Computed values

compound	system	functional	remark	core-level Al 2p3/2 binding energy (from the vacuum level of the adsorbate-free surface, calibrated to one measured line) [eV]
clean (0001)-oriented α-Al2O3 surface	surface Al atom (bonded to 5 O; 1.5 Å below the adsorbate-free surface's top heavy atom) beside reacted SiMe3F (split into C2H6FSi (on Al and O) and CH3 (on Al)), coverage 0.73 per nm²	PBEsol ΔSCF on r2SCAN+rVV10 geometries	its lab check passed, but had no case like this; its calibration, in a metal, may not carry over; other products may be lower	78.75